Computed values

Crystal	Space group	System	Theory	Remark	Total magnetic moment per atom [Bohr magnetons per atom]
Ba2SrMnS4O2	I4/mmm	-	HSE06	-	0.1
CrP	-	(100) film, about 9 Å thick, with V for the outermost Cr	PBEsol	-	0.2
Ti4RuCoCu2	P4mm	-	HISS	-	0.2
Fe2Co3Pt4	C2/m	(001) surface, 15.0 Å film	EV93	-	1.5
MnFeB2	Amm2	(010) slab, 8.7 Å slab	r2SCAN+rVV10	-	1.1
CaCo2Sn2	I4/mmm	(100) slab, 8.3 Å slab	PBEsol	-	0.4
MnNb2S6	C2/m	-	LDA	not the ground state	0.3
Cu2MoCl6	R-3	2D form, 1L	r2SCAN+D3(BJ)	-	0.2
Ni4Zn	I4/m	(110) slab, 3.9 Å slab	r²SCAN	-	0.5
Sn2MnTe4	C2/m	(100) slab, 20.3 Å slab	HSE12	-	0.6
NpSeO5	P21/m	-	HISS	-	0.1
RuIrCo3	Imm2	(010) slab, 5.3 Å slab	BEEF-vdW	-	0.9
MnFe2Ni	R-3m	(11-20) slab, 3.6 Å slab	HISS	-	2.8
Ti2WCo3Ge3	Amm2	-	HSEsol	-	0.3
MoMn2Al	P4/mmm	-	r²SCAN	doubtful	1.3
K2IrCl2Br4	C2/m	-	TASK	-	0.1
Sc5CoAg4	P4/mmm	(110) slab, 4.6 Å slab	PBEsol	doubtful	0.0
BaFe2H6	-	(10-11) film, about 9 Å thick (on the ordered crystal's own axes), with F for the outermost H	vdW-DF-cx	-	0.6
LaCrS3	Pnma	(001) slab, 13.0 Å slab	r2SCAN+rVV10	-	0.6
Ag2Cr2SiS6	C2/m	(010) surface, 15.4 Å film	r2SCAN+rVV10	not the ground state	0.5
RuCrO4	Cmmm	(010) slab, 9.6 Å slab	optB86b-vdW	doubtful	0.4
RuCo2Cu2Al5	Amm2	-	optB88-vdW	-	0.0
L12 VCo3	-	(111) slab, 6.0 Å slab	r²SCAN	doubtful	0.6
Sc4CoNi3	P4/mmm	(110) slab, 11.0 Å slab	WC	-	0.0